DFT results

Formula, Case, Functional, Remark, Zero-point energy change on sublimation [kJ mol⁻¹]
solid C16H36N2O2Sb2 (SMILES CC(C)(C)[O][Sb]12=[Sb]([O]C(C)(C)C)([N]1C(C)(C)C)[N]2C(C)(C)C), "molecular solid, space group: P21/c, formula units per primitive cell: 2", rev-vdW-DF2, this method missed its lab check on differences between like compounds, -1.4
solid Os(C7H7O)(C5H5) (C7H7O has SMILES CC([O-])=C1C=CC=C1), "molecular crystal, space group P21/c, 4 formula units per primitive cell, hypothetical packing copied from the Ru analogue", rev-vdW-DF2, this method missed its lab check on differences between like compounds, -4.5